1. YVO4 [I41/amd]: Boltzmann equation in r²SCAN fraction of the phonon thermal conductivity carried by interband tunneling at 600 K (r2SCAN BTE) 13.65 %, max/min LTC anisotropy at 600 K (DFT-r2SCAN + BTE) 1.38, lattice thermal conductivity along the least conductive direction at 600 K (BTE, r2SCAN) 3.97 W m-1 K-1, average phonon linewidth-to-frequency ratio at 600 K from the Boltzmann transport equation with r2SCAN 4.21 %, directionally averaged lattice contribution to the thermal conductivity at 600 K (DFT, r2SCAN) 4.48 W m-1 K-1
2. SrCeO3 [R3c]: Boltzmann equation in r²SCAN fraction of the phonon thermal conductivity carried by interband tunneling at 600 K (r2SCAN BTE) 23.06 %, max/min LTC anisotropy at 600 K (DFT-r2SCAN + BTE) 1.23, lattice thermal conductivity along the least conductive direction at 600 K (BTE, r2SCAN) 1.87 W m-1 K-1, average phonon linewidth-to-frequency ratio at 600 K from the Boltzmann transport equation with r2SCAN 7.93 %, directionally averaged lattice contribution to the thermal conductivity at 600 K (DFT, r2SCAN) 2.16 W m-1 K-1
3. SrAl4O7 [C2/c]: Boltzmann equation in r²SCAN fraction of the phonon thermal conductivity carried by interband tunneling at 600 K (r2SCAN BTE) 19.34 %, max/min LTC anisotropy at 600 K (DFT-r2SCAN + BTE) 1.55, lattice thermal conductivity along the least conductive direction at 600 K (BTE, r2SCAN) 3.83 W m-1 K-1, average phonon linewidth-to-frequency ratio at 600 K from the Boltzmann transport equation with r2SCAN 2.43 %, directionally averaged lattice contribution to the thermal conductivity at 600 K (DFT, r2SCAN) 4.55 W m-1 K-1